First-principles data

Task: estimate the HSE06 on r²SCAN+rVV10 geometries result for α-In2Se3-type monolayer In2Se2Te (Se-In-Te-In-Se, bottom to top) (fixed-lattice uniform reversal) (remark: not checked against measurements; rough at this method's coarser settings; not at this method's own saddle).
Answer: switching barrier 20.68 meV per 5-atom cell

Q: What does DFT-LDA give for In2S2Se monolayer, α-In2Se3 structure, sulfur-indium-sulfur-indium-selenium from the bottom (homogeneous switching at fixed cell, polar state with the fourfold cation beneath) (remark: not checked against measurements)?
A: The switching barrier (from the polar form) is 39.50 meV per 5-atom cell and the switching barrier (back from the reversed form) is 40.64 meV per 5-atom cell.